First-principles data

Calculations on the band of the Si-O stretch of OH bonded to Hf and Si (mixed with the torsion of OH bonded to Si; 2 modes per cell) at the reacting site before the step Hf-O-H* + SiCl4 → Hf-O-SiCl3* + HCl (earlier: HfCl4 binds at O-H and loses Cl as HCl, then H2O replaces the grafted group's Cl with OH, releasing HCl (three times)) on (101) surface of α-cristobalite SiO₂ with 4.9 Q³ silanols/nm² (1.6 nm² cell) with r2SCAN+rVV10 (remark: such values missed their lab check in r2SCAN+rVV10) yield an ω_harm (intensity-weighted mean) of 843 cm⁻¹ and a harmonic wavenumber with deuterium substituted for hydrogen of 731 cm⁻¹.